Formula  Symmetry  Theory  Cell volume per atom [Å^3/atom]
orthorhombic KSrSiTe3  Cmcm, orthorhombic  r²SCAN  39
triclinic MoB2O6  P-1, triclinic  r²SCAN  15
monoclinic Zr14O3N13  Pm, monoclinic  r²SCAN  12
trigonal La2Be29Si4  P321, trigonal  r²SCAN  10